{"formula": "ordered In₀.₅Al₀.₅P", "sg": "P4̄m2, no. 115", "case": "substitutional vanadium impurity at the aluminum site", "xc": "r2SCAN", "shortest V–P separation, defect charge +1 [angstrom]": 2.34, "V off-site displacement, q = +1 [angstrom]": 0.01, "shortest V–P separation, defect charge 0 [angstrom]": 2.40, "V off-site displacement, q = 0 [angstrom]": 0.01, "shortest V–P separation, defect charge -1 [angstrom]": 2.42, "V off-site displacement, q = -1 [angstrom]": 0.14}